First-principles data

Compound, Symmetry, Case, Method, Remark, Migration energy for vacancy-mediated O diffusion along the most favorable pathway [eV]
O4 Pt1 Zn2, "P4_122, No. 91", "ion: O, by: vacancy, directions: 1", "r²SCAN (on a learned potential's structures, which DFT didn't relax again where its forces were small, with any size correction from that potential's own relaxations)", here with no correction for the supercell's size, 1.64
K2 La1 O10 Sb3, "P23, No. 195", "ion: O, by: vacancy, directions: 1", "r²SCAN+U (on a learned potential's structures, which DFT didn't relax again where its forces were small, with any size correction from that potential's own relaxations)", -, 3.17
Rh2O3(II)-type Fe2O3, "Pbcn, No. 60", "ion: O, by: vacancy, directions: 1", "r²SCAN+U (on a learned potential's structures, which DFT didn't relax again where its forces were small, with any size correction from that potential's own relaxations)", -, 0.85
Mo1 O12 Sc6, "R-3, No. 148", "ion: O, by: vacancy, directions: 1", "r²SCAN (on a learned potential's structures, which DFT didn't relax again where its forces were small, with any size correction from that potential's own relaxations)", -, 0.90
Cu2 O3 Ti1, "Pccm, No. 49", "ion: O, by: vacancy, directions: 1", "r²SCAN (on a learned potential's structures, which DFT didn't relax again where its forces were small, with any size correction from that potential's own relaxations)", -, 0.07
Ga1 Gd1 O5 Ti1, "Pbam, No. 55", "ion: O, by: vacancy, directions: 1", "r²SCAN+U (on a learned potential's structures, which DFT didn't relax again where its forces were small, with any size correction from that potential's own relaxations)", here with no correction for the supercell's size, 1.85
Mg1 O30 Ti12 Zn5, "P1, No. 1", -, "r²SCAN (on a learned potential's structures, which DFT didn't relax again where its forces were small, with any size correction from that potential's own relaxations)", here with no correction for the supercell's size, 0.49